First-principles data

formula	symmetry	case	method	remark	²⁹Si A-tensor principal component of least magnitude [MHz]	²⁹Si A-tensor principal component of second-largest magnitude [MHz]	²⁹Si principal hyperfine coupling constant of largest magnitude [MHz]
3C-SiC	F-43m	C on Si's site next to O on C's site, 3C polytype, charge +1, spin 1/2, about C3v symmetry, nucleus: Si with 4 C at 1.87 to 1.94 Å, 3.05 Å from the atom with the most spin, mean of 6 alike	hybrid DFT (HSE06)	the isotropic part lacks core polarization	-11.8	-12.4	-18.4